First-principles data

amorphous Si58C19H16O7 at 2.292 g/cm³ by DFT (r2SCAN) (remark: a learned potential made the glass) → static dielectric constant ε_0 11.6
a-(ZnO)0.721(Ga2O3)0.093(GeO2)0.186 by DFT (r2SCAN) (remark: a learned potential made the glass) → static dielectric constant ε_0 11.9
a-(ZrO2)0.511(HfO2)0.378(Sc2O3)0.111 by DFT (r2SCAN) (remark: a learned potential made the glass) → static dielectric constant ε_0 19.9
amorphous La92Al8 oxide by DFT (r2SCAN) (remark: a learned potential made the glass) → static dielectric constant ε_0 25.7
amorphous In51Ga27Si22 oxide by DFT (r2SCAN) (remark: a learned potential made the glass) → static dielectric constant ε_0 12.4
a-(Ta2O5)0.379(MgO)0.621 by DFT (r2SCAN) (remark: a learned potential made the glass) → static dielectric constant ε_0 16.5
a-Ge21Te24Se55 by DFT (r2SCAN) (remark: a learned potential made the glass) → static dielectric constant ε_0 12.0
amorphous In50Ga45Zn5 oxide by DFT (r2SCAN) (remark: a learned potential made the glass) → static dielectric constant ε_0 14.0